Computed values

Compound & Method & Segregation energy normalised per defect [eV] & Grain boundary excess energy [J m-2] & Excess volume [angstrom] \\
\hline
Ru (10$\bar{1}$1) grain boundary with C at interstitial site 2 & PET-MAD (a learned potential, grain ang: 18, relaxed ang: 12) & -0.6 & -0.332 & 0.442 \\